DFT results

At the TASK level, V_O with 2 N substituting for 2 adjacent O, near the amorphous HfO₂/amorphous In₂O₃ interface (a-HfO₂ side of interface 1, d = 5.4 Å) (remark: one site in one model; shallow levels aren't counted; involves a charge at which two N have bonded as N2 or its anion; the defect moves or rebonds away from this site; a nearby site is lower; a lower state of another sort isn't counted; includes a wider rearrangement of the stack; its depth differs with its charge) shows an energetically favored charge state with the Fermi level at the top of the valence band of amorphous In₂O₃ of 6 e.